DFT results

| Crystal | Case | Method | Remark | Adsorption energy before reaction (negative if bound) [eV] | Reaction energy (from the separated reactants to the product) [eV] | Reaction energy (from the separated reactants to the product, at the best site found) [eV] |
|---|---|---|---|---|---|---|
| Si(100)-(2×1), with one H on each dimer atom | etch step (*Ge)2(*SiH)SiH + H2O2(g) → (*Ge)(*SiH)SiH(OH) + *Ge(OH) (H2O2 breaking the Si-Ge back bond; Ge in place of two of the site's Si neighbours), 1.18 nm² cell | HSE06-D3(BJ)//r2SCAN+rVV10 | not checked against measurements | -0.26 | -3.29 | -3.54 |